Simulation summary

## monoclinic ZrO2 (space group P21/c), Ga on Zr's site next to a vacancy of O, charge -3, on the O site with 3 Zr at 2.05 to 2.16 Å
DFT (r2SCAN) results
remark: such values missed their lab check
initial-state O 1s binding-energy shift from the perfect crystal (one atom 3.3 Å from the defect's centre, the 4th highest in value of 4 sorts there): -1.00 eV
initial-state O 1s binding-energy shift from the perfect crystal (one atom 3.3 Å from the defect's centre, the 3rd highest in value of 4 sorts there): -0.44 eV
initial-state O 1s binding-energy shift from the perfect crystal (one atom 3.3 Å from the defect's centre, the 2nd highest in value of 4 sorts there): -0.36 eV
initial-state O 1s binding-energy shift from the perfect crystal (one atom 3.3 Å from the defect's centre, the highest in value of 4 sorts there): -0.26 eV
initial-state O 1s binding-energy shift from the perfect crystal (one atom 3.5 Å from the defect's centre, the lower in value of 2 sorts there): -1.15 eV
initial-state O 1s binding-energy shift from the perfect crystal (one atom 3.5 Å from the defect's centre, the higher in value of 2 sorts there): -0.36 eV

## Ni(CH2CHCH2)2 adsorbed on Ni-terminated δ-Ni2Si(100) (axes b < a < c) precovered with 22.9 Ni per nm², 1.05 nm² cell
rev-vdW-DF2 results
remark: close to its periodic image, so may depend on the cell's size; an adsorbed state may be short-lived
net Bader charge on the adsorbate: -0.40 e
work function change on adsorption: -0.73 eV
highest harmonic wavenumber of the adsorbate: 3123 cm-1

## uncovered AlN(10-10) surface, reaction Ti(NMe2)4 → Ti(NMe2)3* + NMe2* (dissociative adsorption), 0.93 nm² supercell
transition-state theory on r2SCAN+rVV10 results
remark: this method missed its lab check on barriers; a lower path may exist; crowded by its periodic images
log10 of the rate constant of crossing the barrier in s⁻¹ (from the adsorbed state, 100 °C): -1.5
log10 of the rate constant of crossing the barrier in s⁻¹ (from the adsorbed state, 200 °C): 1.5
log10 of the rate constant of crossing the barrier in s⁻¹ (from the adsorbed state, 300 °C): 3.4
log10 of the rate constant of crossing the barrier in s⁻¹ (from the adsorbed state, 400 °C): 4.8

## zinc-blende SiGe (space group F-43m), Zn on Si's site, an ordered alloy, charge 0, spin 1, about C3v symmetry, nucleus: Si with 4 Ge at 2.40 to 2.41 Å, 2.4 Å from the atom with the most spin, mean of 6 alike
PBEsol on HSE06 geometries results
remark: probably depends on the cell's size; the isotropic part lacks core polarization
isotropic ²⁹Si hyperfine coupling a: -2.00 MHz
axial ²⁹Si hyperfine coupling b (A∥ = a + 2b): -1.53 MHz

## α-Al2O3 (space group R-3c), Cl on O's site next to Hf on Al's site, charge +1, spin 1/2, about C1 symmetry, nucleus: Hf with 5 O at 2.00 to 2.22 Å and 1 Cl at 2.37 Å, part of the defect and with the most spin
hybrid DFT (HSE06) results
net spin on the atom (in its Voronoi cell): 0.630 electrons
net s spin on the atom (in its PAW sphere): 0.004 electrons
net p spin on the atom (in its PAW sphere): 0.005 electrons
net d spin on the atom (in its PAW sphere): 0.600 electrons

## Si2Ti (space group Cmcm), Br interstitial (Br(i)), energetically most favorable site, Br dislodges Si and takes its place, 6 Ti and 7 Si around Br, host Si moved off regular sites
DFT (r2SCAN) results
vibrational energy ħω of Br in the fixed host (lowest of three modes): 16 meV
vibrational energy ħω of Br in the fixed host (middle of three modes): 20 meV
vibrational energy ħω of Br in the fixed host (highest of three modes): 21 meV

## ferroelectric orthorhombic HfO2, Sr dopant on a Hf site (Sr(Hf)), spin magnetic moments of 0 and 1 μB in charge states 0 and -1, respectively
HISS results
remark: a lower electronic state was found; one charge is never the lowest (negative U); from an extrapolated curve; such barriers missed their lab check, and real ones can be far lower
classical capture barrier from the configuration-coordinate curves (electron capture at charge 0): 0.00 eV
Marcus capture barrier (electron capture at charge 0): 0.09 eV
Marcus capture barrier (hole capture at charge -1): 0.27 eV

## amorphous indium gallium oxide with an atomic In:Ga ratio of 1:5, O atom (bonded to 3 Ga at 1.80 to 2.10 Å), pristine structure from quench run 4
r2SCAN with semicore states results
remark: such values missed their lab check; a learned potential made the glass; the sign means little, as η is near 1
quadrupole coupling C_Q of ¹⁷O: 4.86 MHz

## MgO (space group Fm-3m), Ti on Mg's site next to a vacancy of Mg, charge -1, spin 1/2, about Cs symmetry, nucleus: Ti with 6 O at 1.95 to 2.17 Å, part of the defect and with the most spin
hybrid DFT (HSE06) results
remark: transition-metal guests' couplings missed their lab check; much of the isotropic part may be the PAW potential's error; the orbital term is left out, and may be large
principal ⁴⁷Ti hyperfine value (smallest in size): 26.7 MHz
principal ⁴⁷Ti hyperfine value (middle in size): 26.8 MHz
principal ⁴⁷Ti hyperfine value (largest in size): 79.3 MHz
core-polarization part of the isotropic ⁴⁷Ti hyperfine coupling: 60.0 MHz

## amorphous gallium zinc oxide with an atomic Ga:Zn ratio of 1:1, O atom (bonded to 2 Ga and 1 Zn; 3.32 Å from the defect) at interstitial H (charge +1; as a hydroxyl; nearest metals Ga at 2.4 Å, Ga at 2.5 Å, Zn at 2.8 Å, Zn at 2.8 Å and Ga at 3.0 Å)
HSE06 on r2SCAN geometries results
remark: such values missed their lab check; a learned potential made the glass
quadrupole coupling C_Q of ¹⁷O: 5.96 MHz

## hydroxylated α-cristobalite SiO2(101) (single silanols, 4.9 OH/nm²), band of the Si-O stretch of OH bonded to Si (one mode per cell) at the reacting site after the step O-H* + Ru(EtCp)(dmpd) → O-Ru(EtCp)* + Hdmpd (dmpd = 2,4-dimethylpentadienyl), 1.6 nm² surface cell
DFT-PBEsol results
remark: not checked against measurements; the product may have lower forms; rough, from few k-points
infrared intensity (per cell, summed over both in-plane directions): 240 km/mol

## *CH2CHCH2 + *O → *CH2CHCH + *OH on Ir(100)
rev-vdW-DF2 results
C-H distance in the transition state (breaking bond): 1.40 Å
H-O distance in the transition state (forming bond): 1.22 Å
magnitude of the transition state's imaginary frequency (rigid slab): 1481 cm-1
net Bader charge on the adsorbate in the transition state: -0.76 e
zero-point correction to the forward barrier: -0.17 eV

## Pca2₁ Hf0.5Zr0.5O2 with 3.12% Ba on cation sites, compensated by vacancies on 1.56% of O sites, ε_xx = ε_yy = 0% referred to the polar phase's (111) plane, this phase's own lowest-energy orientation, one SQS realization, Zr16Hf15BaO63
DFT (LDA) results
remark: not checked against measurements
energy relative to the polar Pca21 film: 0.0 meV per formula unit

## hydroxylated anatase TiO2(001) slab with 4.7 terminally bound OH per nm² of surface, Ti atom (in Br3Ti; bonded to 3 Br, and to 2 O of the surface) of the adsorbed product of the step O-H* + TiBr4 → O-TiBr3* + HBr, surface coverage 0.78 nm⁻²
PBEsol ΔSCF on r2SCAN+rVV10 geometries results
remark: not checked against measurements; the real surface's full reconstruction is left out; the product may have lower forms; less sure for a transition metal in a compound
core-level Ti 2p3/2 binding-energy shift (relative to Ti bonded to 4 Br in gaseous TiBr4): -1.16 eV

## amorphous gallium zinc oxide with an atomic Ga:Zn ratio of 5:1, O atom (bonded to 3 Ga; 2.77 Å from the defect) (the lower in shift of 2 such) at an O vacancy holding one H (charge +1; as H on metal; the missing O was bonded to 2 Ga and 1 Zn; nearest metals Ga at 2.0 Å, Ga at 2.0 Å, Zn at 2.6 Å, Ga at 3.1 Å and Ga at 3.3 Å)
DFT (r2SCAN) results
remark: not checked against measurements; a learned potential made the glass; without the cell's charged background, about 0.2 eV higher per unit of positive charge; with the core hole its sign may differ
initial-state O 1s binding-energy shift (relative to its element's mean in the defect-free film): -0.43 eV
initial-state O 1s binding-energy shift (relative to the same atom without the defect): 0.20 eV

## CSi (space group F-43m), sodium interstitial at the Si-core 90-degree Shockley partial, Burgers vector 1/6⟨112⟩, line along ⟨110⟩, glide plane (111), core structure: glide set, with the double-period reconstruction, one defect per 12.3 Å of line
HSE06 on r2SCAN geometries results
remark: the same calculation in r2SCAN missed its lab check in Si
binding energy to the dislocation (positive if they attract, charge +1): 3.17 eV